Calculated properties

gas-phase reaction Ca(dmap)2 → Ca(dmap) + dmap, dmap: 1-dimethylamino-2-propoxo
functional: a collision-limit estimate on CCSD(T)//PBE0-D3(BJ)
remark: not checked against measurements
upper-bound log10 k(p→∞) at 200 °C, with k in s⁻¹: -32.5
upper-bound log10 k(p→∞) at 300 °C, with k in s⁻¹: -23.2
upper-bound log10 k(p→∞) at 400 °C, with k in s⁻¹: -16.7

gas-phase reaction GaF3(PH3) → GaF3 + PH3
functional: a collision-limit estimate on PBE0-D3(BJ)
remark: not checked against measurements
upper-bound log10 k(p→∞) at 200 °C, with k in s⁻¹: 7.2
upper-bound log10 k(p→∞) at 300 °C, with k in s⁻¹: 8.8
upper-bound log10 k(p→∞) at 400 °C, with k in s⁻¹: 10.0

the gas-phase reaction Mg(allyl)2 → Mg(allyl) + allyl
functional: a collision-limit estimate on PBE0-D3(BJ)
remark: not checked against measurements
upper-bound log10 k(p→∞) at 200 °C, with k in s⁻¹: -3.7
upper-bound log10 k(p→∞) at 300 °C, with k in s⁻¹: 0.3
upper-bound log10 k(p→∞) at 400 °C, with k in s⁻¹: 3.1

gas-phase reaction Hf(OMe)3(OtBu) → Hf(OMe)2(OtBu) + OMe
functional: a collision-limit estimate on PBE0-D3(BJ)
remark: not checked against measurements
upper-bound log10 k(p→∞) at 200 °C, with k in s⁻¹: -30.9
upper-bound log10 k(p→∞) at 300 °C, with k in s⁻¹: -21.9
upper-bound log10 k(p→∞) at 400 °C, with k in s⁻¹: -15.6

the gas-phase reaction HfBr4 → HfBr3 + Br
functional: a collision-limit estimate on ωB97M-V//PBE0-D3(BJ)
remark: not checked against measurements
upper-bound log10 k(p→∞) at 200 °C, with k in s⁻¹: -29.1
upper-bound log10 k(p→∞) at 300 °C, with k in s⁻¹: -21.0
upper-bound log10 k(p→∞) at 400 °C, with k in s⁻¹: -15.3

gas-phase reaction SiCpF3 → SiCpF2 + F
functional: a collision-limit estimate on ωB97M(2)//PBE0-D3(BJ)
remark: not checked against measurements
upper-bound log10 k(p→∞) at 200 °C, with k in s⁻¹: -56.5
upper-bound log10 k(p→∞) at 300 °C, with k in s⁻¹: -43.5
upper-bound log10 k(p→∞) at 400 °C, with k in s⁻¹: -34.4

gas-phase reaction HfF3Cl → HfF2Cl + F
functional: a collision-limit estimate on PBE0-D3(BJ)
remark: not checked against measurements
upper-bound log10 k(p→∞) at 200 °C, with k in s⁻¹: -54.0
upper-bound log10 k(p→∞) at 300 °C, with k in s⁻¹: -41.6
upper-bound log10 k(p→∞) at 400 °C, with k in s⁻¹: -32.8

gas-phase reaction GaHMe2 → GaMe2 + H
functional: a collision-limit estimate on CCSD(T)//PBE0-D3(BJ)
remark: not checked against measurements
upper-bound log10 k(p→∞) at 200 °C, with k in s⁻¹: -21.0
upper-bound log10 k(p→∞) at 300 °C, with k in s⁻¹: -14.4
upper-bound log10 k(p→∞) at 400 °C, with k in s⁻¹: -9.8

the gas-phase reaction Ga(NCO)3 → Ga(NCO)2 + NCO
functional: a collision-limit estimate on PBE0-D3(BJ)
remark: not checked against measurements
upper-bound log10 k(p→∞) at 200 °C, with k in s⁻¹: -25.6
upper-bound log10 k(p→∞) at 300 °C, with k in s⁻¹: -17.8
upper-bound log10 k(p→∞) at 400 °C, with k in s⁻¹: -12.3

the gas-phase reaction CoCl(CO)4 → Co(CO)4 + Cl
functional: a collision-limit estimate on ωB97M(2)//PBE0-D3(BJ)
remark: not checked against measurements; a ground state's spin is unsure
upper-bound log10 k(p→∞) at 200 °C, with k in s⁻¹: -10.5
upper-bound log10 k(p→∞) at 300 °C, with k in s⁻¹: -5.7
upper-bound log10 k(p→∞) at 400 °C, with k in s⁻¹: -2.3

the gas-phase reaction HfCl(NMe2)3 → HfCl(NMe2)2 + NMe2
functional: a collision-limit estimate on CCSD(T)//PBE0-D3(BJ)
remark: not checked against measurements
upper-bound log10 k(p→∞) at 200 °C, with k in s⁻¹: -24.8
upper-bound log10 k(p→∞) at 300 °C, with k in s⁻¹: -17.0
upper-bound log10 k(p→∞) at 400 °C, with k in s⁻¹: -11.4

gas-phase reaction Ir(EtCp)(cod) → Ir(cod) + EtCp, cod: 1,5-cyclooctadiene
functional: a collision-limit estimate on PBE0-D3(BJ)
remark: not checked against measurements
upper-bound log10 k(p→∞) at 200 °C, with k in s⁻¹: -30.0
upper-bound log10 k(p→∞) at 300 °C, with k in s⁻¹: -21.0
upper-bound log10 k(p→∞) at 400 °C, with k in s⁻¹: -14.6

gas-phase reaction [Ga(NEt2)3]2 → 2 Ga(NEt2)3
functional: a collision-limit estimate on PBE0-D3(BJ)
remark: not checked against measurements
upper-bound log10 k(p→∞) at 200 °C, with k in s⁻¹: 6.9
upper-bound log10 k(p→∞) at 300 °C, with k in s⁻¹: 9.5
upper-bound log10 k(p→∞) at 400 °C, with k in s⁻¹: 11.2

gas-phase reaction ZrCl4(PMe3) → ZrCl4 + PMe3
functional: a collision-limit estimate on r²SCAN-D4//PBE0-D3(BJ)
remark: not checked against measurements
upper-bound log10 k(p→∞) at 200 °C, with k in s⁻¹: 7.5
upper-bound log10 k(p→∞) at 300 °C, with k in s⁻¹: 9.4
upper-bound log10 k(p→∞) at 400 °C, with k in s⁻¹: 10.7

gas-phase reaction AlCpCl2 → AlCl2 + Cp
functional: a collision-limit estimate on ωB97M(2)//PBE0-D3(BJ)
remark: not checked against measurements
upper-bound log10 k(p→∞) at 200 °C, with k in s⁻¹: -18.1
upper-bound log10 k(p→∞) at 300 °C, with k in s⁻¹: -11.6
upper-bound log10 k(p→∞) at 400 °C, with k in s⁻¹: -7.0

the gas-phase reaction Rh(iPr-amd)(C2H4)2 → Rh(iPr-amd)(C2H4) + C2H4, iPr-amd: N,N'-diisopropylacetamidinato
functional: a collision-limit estimate on CCSD(T)//PBE0-D3(BJ)
remark: not checked against measurements
upper-bound log10 k(p→∞) at 200 °C, with k in s⁻¹: 2.0
upper-bound log10 k(p→∞) at 300 °C, with k in s⁻¹: 5.0
upper-bound log10 k(p→∞) at 400 °C, with k in s⁻¹: 7.0

the gas-phase reaction [InMe2(NMe2)]2 → 2 InMe2(NMe2)
functional: a collision-limit estimate on CCSD(T)//PBE0-D3(BJ)
remark: not checked against measurements
upper-bound log10 k(p→∞) at 200 °C, with k in s⁻¹: -3.1
upper-bound log10 k(p→∞) at 300 °C, with k in s⁻¹: 0.9
upper-bound log10 k(p→∞) at 400 °C, with k in s⁻¹: 3.7

gas-phase reaction Mo(iPr)Cl5 → MoCl5 + iPr
functional: a collision-limit estimate on PBE0-D3(BJ)
remark: not checked against measurements; at the collision or kT/h limit
upper-bound log10 k(p→∞) at 200 °C, with k in s⁻¹: 13.0
upper-bound log10 k(p→∞) at 300 °C, with k in s⁻¹: 13.1

gas-phase reaction NbCl4I → NbCl4 + I
functional: a collision-limit estimate on CCSD(T)//PBE0-D3(BJ)
remark: not checked against measurements
upper-bound log10 k(p→∞) at 200 °C, with k in s⁻¹: 1.0
upper-bound log10 k(p→∞) at 300 °C, with k in s⁻¹: 3.7
upper-bound log10 k(p→∞) at 400 °C, with k in s⁻¹: 5.6

the gas-phase reaction ZnCl(NEtMe) → ZnCl + NEtMe
functional: a collision-limit estimate on ωB97M(2)//PBE0-D3(BJ)
remark: not checked against measurements
upper-bound log10 k(p→∞) at 200 °C, with k in s⁻¹: -13.7
upper-bound log10 k(p→∞) at 300 °C, with k in s⁻¹: -8.1
upper-bound log10 k(p→∞) at 400 °C, with k in s⁻¹: -4.1

gas-phase reaction FeCl → Fe + Cl
functional: a collision-limit estimate on PBE0-D3(BJ)
remark: not checked against measurements; a ground state's spin is unsure
upper-bound log10 k(p→∞) at 200 °C, with k in s⁻¹: -22.9
upper-bound log10 k(p→∞) at 300 °C, with k in s⁻¹: -16.3
upper-bound log10 k(p→∞) at 400 °C, with k in s⁻¹: -11.7

gas-phase reaction TaCl4(dmp) → TaCl4 + dmp, dmp: 3-dimethylaminopropyl
functional: a collision-limit estimate on CCSD(T)//PBE0-D3(BJ)
remark: not checked against measurements
upper-bound log10 k(p→∞) at 200 °C, with k in s⁻¹: -13.2
upper-bound log10 k(p→∞) at 300 °C, with k in s⁻¹: -7.1
upper-bound log10 k(p→∞) at 400 °C, with k in s⁻¹: -2.9

gas-phase reaction SeMe(NiPr2) → SeMe + NiPr2
functional: a collision-limit estimate on ωB97M(2)//PBE0-D3(BJ)
remark: not checked against measurements
upper-bound log10 k(p→∞) at 200 °C, with k in s⁻¹: -2.9
upper-bound log10 k(p→∞) at 300 °C, with k in s⁻¹: 1.0
upper-bound log10 k(p→∞) at 400 °C, with k in s⁻¹: 3.7

the gas-phase reaction GaBr3(C2H4) → GaBr3 + C2H4
functional: a collision-limit estimate on CCSD(T)//PBE0-D3(BJ)
remark: not checked against measurements; a ligand is only loosely held
upper-bound log10 k(p→∞) at 200 °C, with k in s⁻¹: 12.9

gas-phase reaction YCl2(NH2) → YCl2 + NH2
functional: a collision-limit estimate on CCSD(T)//PBE0-D3(BJ)
remark: not checked against measurements
upper-bound log10 k(p→∞) at 200 °C, with k in s⁻¹: -28.6
upper-bound log10 k(p→∞) at 300 °C, with k in s⁻¹: -20.5
upper-bound log10 k(p→∞) at 400 °C, with k in s⁻¹: -14.8

gas-phase reaction Sn(NMe2)2(OiPr)2 → Sn(NMe2)2(OiPr) + OiPr
functional: a collision-limit estimate on ωB97M-V//PBE0-D3(BJ)
remark: not checked against measurements
upper-bound log10 k(p→∞) at 200 °C, with k in s⁻¹: -15.0
upper-bound log10 k(p→∞) at 300 °C, with k in s⁻¹: -8.7
upper-bound log10 k(p→∞) at 400 °C, with k in s⁻¹: -4.3

the gas-phase reaction HfHCl3 → HfHCl2 + Cl
functional: a collision-limit estimate on PBE0-D3(BJ)
remark: not checked against measurements
upper-bound log10 k(p→∞) at 200 °C, with k in s⁻¹: -39.8
upper-bound log10 k(p→∞) at 300 °C, with k in s⁻¹: -29.8
upper-bound log10 k(p→∞) at 400 °C, with k in s⁻¹: -22.8

gas-phase reaction HfCl4(SMe2) → HfCl4 + Me2S
functional: a collision-limit estimate on CCSD(T)//PBE0-D3(BJ)
remark: not checked against measurements
upper-bound log10 k(p→∞) at 200 °C, with k in s⁻¹: 9.7
upper-bound log10 k(p→∞) at 300 °C, with k in s⁻¹: 11.1
upper-bound log10 k(p→∞) at 400 °C, with k in s⁻¹: 12.1

the gas-phase reaction Ti(NMe2)(OH)3 → Ti(OH)3 + NMe2
functional: a collision-limit estimate on r²SCAN-D4//PBE0-D3(BJ)
remark: not checked against measurements
upper-bound log10 k(p→∞) at 200 °C, with k in s⁻¹: -13.8
upper-bound log10 k(p→∞) at 300 °C, with k in s⁻¹: -8.1
upper-bound log10 k(p→∞) at 400 °C, with k in s⁻¹: -4.1

gas-phase reaction MnCp(CO)2(OH2) → MnCp(CO)(OH2) + CO
functional: a collision-limit estimate on ωB97M(2)//PBE0-D3(BJ)
remark: not checked against measurements; far from the other functionals; a ground state's spin is unsure
upper-bound log10 k(p→∞) at 200 °C, with k in s⁻¹: -15.7
upper-bound log10 k(p→∞) at 300 °C, with k in s⁻¹: -9.2
upper-bound log10 k(p→∞) at 400 °C, with k in s⁻¹: -4.7

gas-phase reaction AlMe3(NH3) → AlMe3 + NH3
functional: a collision-limit estimate on CCSD(T)//PBE0-D3(BJ)
remark: not checked against measurements
upper-bound log10 k(p→∞) at 200 °C, with k in s⁻¹: 6.8
upper-bound log10 k(p→∞) at 300 °C, with k in s⁻¹: 8.6
upper-bound log10 k(p→∞) at 400 °C, with k in s⁻¹: 9.8

gas-phase reaction SnF4(C2H4) → SnF4 + C2H4
functional: a collision-limit estimate on CCSD(T)//PBE0-D3(BJ)
remark: not checked against measurements; a ligand is only loosely held; at the collision or kT/h limit
upper-bound log10 k(p→∞) at 200 °C, with k in s⁻¹: 13.0
upper-bound log10 k(p→∞) at 300 °C, with k in s⁻¹: 13.1